First-principles data

We ran r²SCAN on BaSnP (space group P4/nmm, tetragonal) and found that its modulus of rigidity is 14 GPa and its Young's modulus (Y) is 38 GPa.
When Ca4Ni2RuC5 (space group C2) is calculated with r²SCAN, the modulus of rigidity is 30 GPa and the Young's modulus (Y) is 81 GPa.
We ran r2SCAN+D4 on Sb2Si2Te5 (space group P-3m1, trigonal) and found that its modulus of rigidity is 25 GPa and its Young's modulus (Y) is 60 GPa.
When AgCdInPo3 (space group Cm, monoclinic) is calculated with r2SCAN+rVV10, the modulus of rigidity is 10 GPa and the Young's modulus (Y) is 27 GPa.